Simulation summary

## InSbGeSe4 (R3m)
EV93 results
hole effective mass mh* harmonically averaged over directions: 0.612 mₑ

## trigonal HgZn3Se3Te (No. 156)
hybrid DFT (HSE06) results
remark: doubtful: the gap is so narrow that the bands may be inverted
hole effective mass mh* harmonically averaged over directions: 0.191 mₑ

## cubic CsAlH4 (No. 216)
hybrid DFT (HSE06) results
remark: doubtful
hole effective mass mh* harmonically averaged over directions: 1.676 mₑ

## tetragonal LuAs2O4Cl (No. 123)
PBEsol+D3 results
hole effective mass mh* harmonically averaged over directions: 1.088 mₑ

## monoclinic LaAlSeS (No. 6)
DFT (LDA) results
remark: doubtful: the gap is so narrow that the bands may be inverted
hole effective mass mh* harmonically averaged over directions: 0.343 mₑ

## orthorhombic CdPb4S5 (No. 71)
DFT (r2SCAN) results
hole effective mass mh* harmonically averaged over directions: 0.320 mₑ

## tetragonal NaBeAs (No. 129)
DFT-PBEsol results
hole effective mass mh* harmonically averaged over directions: 0.267 mₑ
shear modulus (VRH average): 32.41 GPa
modulus of elasticity (Hill average): 79.42 GPa
elastic modulus C11: 121.3 GPa
elastic modulus C12: 20.31 GPa

## rhombohedral LiMn2IO6 (No. 146)
DFT (r2SCAN) results
hole effective mass mh* harmonically averaged over directions: 1.516 mₑ
largest on-site spin moment: 4.068 Bohr magnetons

## BiNbO4 (I41/a)
DFT-PBEsol results
hole effective mass mh* harmonically averaged over directions: 1.259 mₑ

## monoclinic Y2Ag2TeSSe2 (No. 8)
DFT-PBEsol results
hole effective mass mh* harmonically averaged over directions: 0.365 mₑ
shear modulus (VRH average): 27.23 GPa
modulus of elasticity (Hill average): 70.72 GPa
max. Γ phonon freq. (computed cell): 270.9 1/cm
enthalpy of mixing ΔH_mix from the Cmm2 end members YAgSSe and YAgTeSe: 4.352 meV per atom
ν_VRH: 0.298

## hexagonal Na3Ca3P2Sb (No. 189)
DFT-PBEsol results
hole effective mass mh* harmonically averaged over directions: 0.383 mₑ
shear modulus (VRH average): 29.24 GPa
modulus of elasticity (Hill average): 70.79 GPa
elastic modulus C11: 75.30 GPa
elastic modulus C12: 21.20 GPa

## rhombohedral La2InGaO6 (No. 148)
DFT-PBEsol results
hole effective mass mh* harmonically averaged over directions: 1.470 mₑ
max. Γ phonon freq. (computed cell): 657.5 1/cm